baddeleyite-type HfO2, Rh at the Hf position (RhHf), charge +2, spin 3/2, about C1 symmetry, nucleus: Hf with 7 O at 2.02 to 2.27 Å, 3.88 Å from the atom with the most spin | HSE06 (remark: hardly checked against measurements for such a metal; a lower, rearranged state exists; the isotropic part lacks core polarization) | principal component of A(¹⁷⁷Hf) with the smallest absolute value -5.52 MHz | intermediate-magnitude principal value of the ¹⁷⁷Hf hyperfine tensor -5.56 MHz | ¹⁷⁷Hf HFC principal value Aii (greatest in magnitude) -6.12 MHz
HfZrO4 in #7, N-Si pair (NO–SiHf), polar orthorhombic phase, Hf and Zr in alternate (001) planes, charge +2, spin 1/2, on the O site with 2 Hf and 2 Zr at a mean 2.19 Å, about C1 symmetry, nucleus: Hf with 7 O at 2.09 to 2.24 Å, 3.5 Å from the atom with the most spin | HSE06 (remark: the isotropic part lacks core polarization) | principal component of A(¹⁷⁷Hf) with the smallest absolute value -4.22 MHz | intermediate-magnitude principal value of the ¹⁷⁷Hf hyperfine tensor -4.58 MHz | ¹⁷⁷Hf HFC principal value Aii (greatest in magnitude) -5.41 MHz
hafnon (HfSiO4), Ni at the Hf position (NiHf), charge -2, spin 1, about C2v symmetry, nucleus: Hf with 8 O at 2.06 to 2.31 Å, 3.43 Å from the atom with the most spin, mean of 2 alike | HSE06 (remark: hardly checked against measurements for such a metal; the isotropic part lacks core polarization) | principal component of A(¹⁷⁷Hf) with the smallest absolute value -0.92 MHz | intermediate-magnitude principal value of the ¹⁷⁷Hf hyperfine tensor -1.13 MHz | ¹⁷⁷Hf HFC principal value Aii (greatest in magnitude) -1.28 MHz
m-ZrO2, Hf-La pair (HfZr–LaZr), charge 0, spin 1/2, about C1 symmetry, nucleus: Hf with 7 O at 2.02 to 2.50 Å, part of the defect, 2.04 Å from the atom with the most spin | HSE06 (remark: a lower, rearranged state exists; the isotropic part lacks core polarization) | principal component of A(¹⁷⁷Hf) with the smallest absolute value -20.7 MHz | intermediate-magnitude principal value of the ¹⁷⁷Hf hyperfine tensor -21.5 MHz | ¹⁷⁷Hf HFC principal value Aii (greatest in magnitude) -23.8 MHz